Calculations on the H3PO4-assisted Si(NH2)3-NHSi(OH)3 + H2O reaction (aqueous Si–N cleavage, silicon nitride cluster model) (3 further explicit waters, etchant at 1 mol/L, associative path) with r2SCAN-D4/SMD//B3LYP-D4 (remark: this method missed its lab check; in ωB97M-V/SMD it lies below a neighboring minimum, so is no barrier from that side) yield a G(TS2, 2 H transfers) − G(separated reactants) at 25 °C of -51.0 kJ mol⁻¹ and a Gibbs energy of the seventh transition state relative to the separated reactants (H transfer, 25 °C) of -86.9 kJ/mol. With ωB97M-V/C-PCM//B3LYP-D4, we obtain for HF-assisted water attack on Si(SiH3)3–Br (molecular model of halogen-etched silicon) with Si–Br bond rupture in aqueous solution (3 further explicit waters, etchant at 1 mol/L, associative path) (remark: this method missed its lab check; in ωB97M-V/SMD it lies below a neighboring minimum, so is no barrier from that side) a G(TS2) − ΣG(isolated reactants) for Si–Br bond breaking with 2 H transfers at 25 °C of 29.9 kJ mol⁻¹. Calculations on the aqueous cleavage of the Si-O bond of Si(CH2SiH3)(OH)2-OSiH3 (a cluster model of a low-k film or a silane's monolayer) by HF (3 further explicit waters, etchant at 1 mol/L, associative path) with LC-ωPBE-D3(BJ)/SMD//B3LYP-D4 (remark: this method missed its lab check; in ωB97M-V/SMD it lies below a neighboring minimum, so is no barrier from that side) yield a free energy of the hydrogen-transfer transition state TS2 with respect to the isolated reactants at 25 °C of 51.8 kJ mol⁻¹ and a TS3 free energy vs. free reactants (Si-O bond rupture, 25 °C) of 48.3 kJ mol⁻¹. Calculations on the aqueous cleavage of the Si-O bond of Si(OSiH3)2(OH)-OSiH3 (a cluster model of SiO2) by H2SO4 (3 further explicit waters, etchant at 1 mol/L, its parts already together, associative path) with ωB97M-V/SMD//B3LYP-D4 (remark: this method missed its lab check; in ωB97M-V/SMD it lies below a neighboring minimum, so is no barrier from that side) yield a G(TS2) − G(separated reactants) for the Si–O bond-breaking step at 25 °C of 66.9 kJ mol⁻¹. With ωB97M-V/C-PCM//B3LYP-D4, we obtain for the aqueous cleavage of the Si-As bond of Si(OH)3-AsH2 (a cluster model of arsenic-doped silicon) by F⁻ (3 further explicit waters, etchant at 1 mol/L, associative path) (remark: this method missed its lab check; in ωB97M-V/SMD it lies below a neighboring minimum, so is no barrier from that side) a G(TS2) − G(separated reactants) for the Si–As bond-breaking step at 25 °C of 11.7 kJ mol⁻¹. With r2SCAN-D4/SMD//B3LYP-D4, we obtain for the aqueous cleavage of the Si-O bond of Si(OH)2-O in the ring Si(OH)2O(SiH2O)4 (a cluster model of SiO2) by water (helped by H3PO4) (3 further explicit waters, etchant at 1 mol/L, associative path) (remark: this method missed its lab check; in ωB97M-V/SMD it lies below a neighboring minimum, so is no barrier from that side) a free energy of the hydrogen-transfer transition state TS2 with respect to the isolated reactants at 25 °C of 74.7 kJ mol⁻¹. With ωB97M-V/SMD//B3LYP-D4, we obtain for the wet-etch step in which liquid water breaks the Si-C bond of Si(CH2SiH3)2F-CH2SiH3 (cluster model for SiC or SiCO) (3 further explicit waters, in pure water, associative path) (remark: this method missed its lab check; in ωB97M-V/SMD it lies below a neighboring minimum, so is no barrier from that side) a free energy of the hydrogen-transfer transition state TS2 with respect to the isolated reactants at 25 °C of 109.7 kJ mol⁻¹. Calculations on the aqueous cleavage of the Si-C bond of Si(OH)3-CH2SiH3 (a cluster model of SiC or SiCO) by HF with H3O⁺ (3 further explicit waters, etchant at 1 mol/L, its parts already together, dissociative path) with ωB97M-V/SMD//B3LYP-D4 (remark: this method missed its lab check; no saddle was found, so a constrained structure stands in for it) yield a Gibbs energy of the second transition state relative to the separated reactants (Si-C breaks, 25 °C) of 140.4 kJ/mol. Calculations on aqueous-phase Si–O bond scission by HF + H3O⁺ in the SiO2 model cluster Si(OSiH3)2Cl-OSiH3 (3 further explicit waters, etchant at 1 mol/L, its parts already together, associative path) with ωB97M-V/C-PCM//B3LYP-D4 (remark: this method missed its lab check; in ωB97M-V/SMD it lies below a neighboring minimum, so is no barrier from that side) yield a free energy of the hydrogen-transfer transition state TS2 with respect to the isolated reactants at 25 °C of 61.8 kJ mol⁻¹ and a TS3 free energy vs. free reactants (Si-O bond rupture, 25 °C) of 51.4 kJ mol⁻¹. With r2SCAN-D4/SMD//B3LYP-D4, we obtain for the aqueous cleavage of the Si-Si bond of SiF-Si at a corner of a ten-atom cage cut from silicon and capped with H, as on a (111) face (a cluster model of silicon) by F⁻ (3 further explicit waters, etchant at 1 mol/L, associative path) (remark: this method missed its lab check; no saddle was found, so a constrained structure stands in for it) a free energy of the Si–Si cleavage transition state TS2 at 25 °C relative to the reactants at infinite separation of 72.7 kJ mol⁻¹ and a free-energy change at 25 °C on going from the isolated reactants to the third transition state (formation of the Si-O bond) of 78.5 kJ mol⁻¹. Calculations on the GeH2(GeH3)-GeH3 + NH3 reaction in water (Ge-Ge cleavage, Ge cluster model) (3 further explicit waters, etchant at 1 mol/L, direct path with no adduct) with PBE0-D3(BJ)/SMD//B3LYP-D4 (remark: this method missed its lab check; no saddle was found, so a constrained structure stands in for it) yield a Gibbs free energy of TS2 (Ge–O bond formation) relative to the separated reactants at 25 °C of 145.5 kJ mol⁻¹. With ωB97M-V/C-PCM//B3LYP-D4, we obtain for hydrolytic cleavage of the silicon–oxygen bond of the SiO2 model compound Si(OH)2F-OSi(OH)3 by H3O⁺ in aqueous acid (3 further explicit waters, etchant at 1 mol/L, associative path) (remark: this method missed its lab check; in ωB97M-V/SMD it lies below a neighboring minimum, so is no barrier from that side; probably too high, as the hydronium must stay beside the bond) a free energy of the hydrogen-transfer transition state TS2 with respect to the isolated reactants at 25 °C of 70.8 kJ mol⁻¹, a free energy of the H-transfer transition state TS3 relative to the isolated reactants at 25 °C of 83.5 kJ mol⁻¹ and a ΔG(TS4) vs. separated reactants (Si–O cleavage, 25 °C) of 75.0 kJ mol⁻¹. Calculations on the aqueous cleavage of the Si-C bond of Si(OSiH3)(OH)2-CH3 (a cluster model of a low-k organosilicate) by acid hydrolysis with H3O⁺ (3 further explicit waters, etchant at 1 mol/L, dissociative path) with r2SCAN-D4/SMD//B3LYP-D4 (remark: this method missed its lab check; no saddle was found, so a constrained structure stands in for it; in ωB97M-V/SMD it lies below a neighboring minimum, so is no barrier from that side; probably too high, as the hydronium must stay beside the bond) yield a Gibbs energy change from the separated reactants to transition state 2 (formation of the Si–O bond accompanied by hydrogen transfer) at 25 °C of 147.3 kJ mol⁻¹. With PBE0-D3(BJ)/SMD//B3LYP-D4, we obtain for Si nitride Si-N bond cleavage by HF + H3O⁺ (Si(NH2)2(OH)-NHSiH3 cluster, water as solvent) (3 further explicit waters, etchant at 1 mol/L, its parts already together, associative path) (remark: this method missed its lab check; in ωB97M-V/SMD it lies below a neighboring minimum, so is no barrier from that side) a G(TS2, 2 H transfers) − G(separated reactants) at 25 °C of -57.8 kJ mol⁻¹. With ωB97M-V/SMD//B3LYP-D4, we obtain for the cleavage of the Si–Ge bond by aqueous OH⁻ in the SiH(GeH3)2-GeH3 cluster model of SiGe (3 further explicit waters, etchant at 1 mol/L, associative path) (remark: this method missed its lab check; no saddle was found, so a constrained structure stands in for it) a G(TS2) − G(separated reactants) for the Si–Ge bond-breaking step at 25 °C of 37.7 kJ mol⁻¹. With LC-ωPBE-D3(BJ)/SMD//B3LYP-D4, we obtain for the aqueous cleavage of the Si-O bond of Si(OH)-O at a corner of the prism Si6O9, on the edge between its two triangles, whose other corners bear H (a cluster model of SiO2) by water (3 further explicit waters, in pure water, associative path) (remark: this method missed its lab check; in ωB97M-V/SMD it lies below a neighboring minimum, so is no barrier from that side) a G(TS2, 2 H transfers) − G(separated reactants) at 25 °C of 71.4 kJ mol⁻¹.